bare ruthenium(0001), reaction Hf(MeCp)2Me(OMe) → Hf(MeCp)2(OMe)* + Me* (Hf(MeCp)2Me(OMe) = methoxo(methyl)bis(methylcyclopentadienyl)hafnium) at a full inhibitor layer of ethanol (bound by EtOH → C2H5O* + ½ H2; 5.7 per nm²), surface cell area 1.57 nm², p = 10 Pa by transition-state theory on rev-vdW-DF2//r²SCAN+rVV10 (remark: not checked against measurements; a product has no bond to the surface, and might desorb; an unconfirmed saddle; the inhibitors move aside, over an unknown barrier; the product can fall back, so it assumes a further step that takes 1 s; with estimated vibrations) => base-10 logarithm of the per-site net rate in s⁻¹ at 150 °C, assuming no competing reactions -28.4, base-10 logarithm of the per-site net rate in s⁻¹ at 250 °C, assuming no competing reactions -23.9, base-10 logarithm of the per-site net rate in s⁻¹ at 350 °C, assuming no competing reactions -22.1
amorphous SiO2 with 4.1 OH/nm², reaction Ru(cymene)(chd) → Ru(cymene)* + chd (with further changes of bonds; Ru(cymene)(chd) = (1,3-cyclohexadiene)(p-cymene)ruthenium), surface cell area 1.45 nm², p = 10 Pa by transition-state theory on optB88-vdW//r²SCAN+rVV10 (remark: r2SCAN+rVV10 missed its lab check on sticking probabilities; a lower path may exist; one patch of a glass that a learned potential made; other bonds change too; the adsorbed product is no minimum; the products lie above the transition state; the saddle may be that of another motion; the slab has a lower form; with estimated vibrations) => base-10 logarithm of the per-site net rate in s⁻¹ at 150 °C, assuming no competing reactions -8.5, base-10 logarithm of the per-site net rate in s⁻¹ at 250 °C, assuming no competing reactions -5.2, base-10 logarithm of the per-site net rate in s⁻¹ at 350 °C, assuming no competing reactions -4.6, base-10 logarithm of the per-site net rate in s⁻¹ at 450 °C, assuming no competing reactions -4.3
amorphous Si3N4 surface with 4.3 NH2 nm⁻² and 4.3 NH nm⁻², reaction N-H* + MoF6 → N-MoF5* + HF at a full inhibitor layer of acetic acid (bound by AcOH + NH2* → C2H3O2* + NH3; 4.3 per nm²), surface cell area 1.16 nm², p = 10 Pa by transition-state theory on HSE06-D3(BJ)//r²SCAN+rVV10 (remark: not checked against measurements; its edge-sharing tetrahedra may be unusually reactive; its electronic state is in doubt; one patch of a glass that a learned potential made; the slab has a lower form; with estimated vibrations) => base-10 logarithm of the per-site net rate in s⁻¹ at 250 °C, assuming no competing reactions -6.7, base-10 logarithm of the per-site net rate in s⁻¹ at 400 °C, assuming no competing reactions -5.3, base-10 logarithm of the per-site net rate in s⁻¹ at 550 °C, assuming no competing reactions -4.3
bare tungsten(110), reaction [S]* + HfCp(NMe2)3 → NMe2* + [S]Hf(C5H5)(NMe2)2* (HfCp(NMe2)3 = (cyclopentadienyl)tris(dimethylamido)hafnium) at a full inhibitor layer of benzenethiol (bound by PhSH → C6H5* + S* + ½ H2; 2.0 per nm²), surface cell area 1.48 nm², p = 10 Pa by transition-state theory on r²SCAN+rVV10 (remark: not checked against measurements; from a constrained structure, not a true saddle; the product can fall back, so it assumes a further step that takes 1 s; with estimated vibrations) => base-10 logarithm of the per-site net rate in s⁻¹ at 150 °C, assuming no competing reactions -18.6, base-10 logarithm of the per-site net rate in s⁻¹ at 250 °C, assuming no competing reactions -17.1, base-10 logarithm of the per-site net rate in s⁻¹ at 350 °C, assuming no competing reactions -17.4
amorphous Al2O3 with 7.2 OH per nm², reaction [CH3O3S]* + MoCl5 → Cl* + [CH3O3S]MoCl4 at a full inhibitor layer of methanesulfonic acid (bound by MeSO3H + OH* → CH3SO3* + H2O; 3.6 per nm²), 1.11 nm² cell, gas at 10 Pa by transition-state theory on optB88-vdW//r²SCAN+rVV10 (remark: not checked against measurements; from a constrained structure, not a true saddle; in the adsorbed product the ligand only bridges to the surface; one patch of a glass that a learned potential made; the slab has a lower form; the true top may be higher; with estimated vibrations) => base-10 logarithm of the per-site net rate in s⁻¹ at 250 °C, assuming no competing reactions -3.9, base-10 logarithm of the per-site net rate in s⁻¹ at 400 °C, assuming no competing reactions -3.6, base-10 logarithm of the per-site net rate in s⁻¹ at 550 °C, assuming no competing reactions -3.3
bare copper(111), reaction CoCp2 → Co(C5H5)* + C5H5* (CoCp2 = bis(cyclopentadienyl)cobalt) at a full inhibitor layer of aniline (bound by aniline → C6H6N* + ½ H2; 5.4 per nm²), less one molecule per cell,, surface cell area 1.48 nm², p = 10 Pa by transition-state theory on optB88-vdW//r²SCAN+rVV10 (remark: not checked against measurements; a surface atom is drawn up, over an unknown barrier; from a constrained structure, not a true saddle; the final products' energy is unknown; with estimated vibrations) => base-10 logarithm of the per-site net rate in s⁻¹ at 150 °C, assuming no competing reactions -36.1, base-10 logarithm of the per-site net rate in s⁻¹ at 250 °C, assuming no competing reactions -29.2, base-10 logarithm of the per-site net rate in s⁻¹ at 350 °C, assuming no competing reactions -24.5
bare molybdenum(110), reaction MoCl5 → MoCl5* (between the inhibitors) at a full inhibitor layer of butanethiol (bound by BuSH → C4H9S* + ½ H2; 5.9 per nm²), less one molecule per cell,, surface cell area 1.54 nm², p = 10 Pa by transition-state theory on rev-vdW-DF2//r²SCAN+rVV10 (remark: not checked against measurements; from a constrained structure, not a true saddle; its electronic state is in doubt; the adsorbed precursor is ionized, so this holds only at about one per cell; the inhibitors move aside, over an unknown barrier; the top may be a constrained point on the way into the layer; with estimated vibrations) => base-10 logarithm of the per-site net rate in s⁻¹ at 250 °C, assuming no competing reactions 4.1, base-10 logarithm of the per-site net rate in s⁻¹ at 400 °C, assuming no competing reactions 4.1, base-10 logarithm of the per-site net rate in s⁻¹ at 550 °C, assuming no competing reactions 3.9